First-principles data

According to TPSS, a nanosheet of rhombohedral TeSe2 in R-3m (thickness of 3 layers) has an electron affinity of 5.2 eV. At the r2SCAN meta-GGA level, the (11-20) trigonal In2Al2P3As surface in P3m1 (8.1 Å thick) shows an electron affinity of 3.6 eV. At the DFT-LDA level, the (110) monoclinic In3Se2S2 surface in C2/m (14.8 Å thick) shows an electron affinity of 5.2 eV. According to r2SCAN meta-GGA, the (110) surface of orthorhombic CdZnS2 (cadmium zinc sulfide) in Pmn21 (10.2 Å thick) has an electron affinity of 3.9 eV. At the HSE06 hybrid DFT level, the (11-20) rhombohedral Cd4SnS4Se surface in R3m (3.9 Å thick) shows an electron affinity of 3.3 eV. According to DFT (PBEsol), a sheet of CaMgSbI has an electron affinity of 3.7 eV. According to vdW-DF-C09, the (11-20) surface of rhombohedral potassium hexafluoroosmate(V) (KOsF6) in R-3 (7.5 Å thick) has an electron affinity of 6.0 eV. According to HISS, the (100) tetragonal Ba2InO3Cl surface in P4/nmm (8.4 Å thick) has an electron affinity of 2.4 eV. According to r2SCAN+rVV10, the (100) surface of Mg2Cd3Se2Te3 in Imm2 (8.9 Å film) (remark: doubtful: the cells may differ in a second way, such as a distortion that only some of them made, so their differences needn't come from the stated change) has an electron affinity of 3.8 eV. At the HSEsol level, the (010) surface of monoclinic Ti2Se3 (titanium selenide) in P21/m (5.3 Å thick) (remark: doubtful: this k-mesh is coarse for a metal) shows an electron affinity of 4.7 eV. According to HSE06+D3, a nanosheet of rhombohedral TiSn2S6 (titanium tin sulfide) in R-3 (thickness of 2 layers) (remark: doubtful: the cells may differ in a second way, such as a distortion that only some of them made, so their differences needn't come from the stated change) has an electron affinity of 6.0 eV. According to DFT (PBEsol), the (001) monoclinic Ba2CuP2O8 surface in C2/m (6.6 Å thick) (remark: not the ground state) has an electron affinity of 4.5 eV.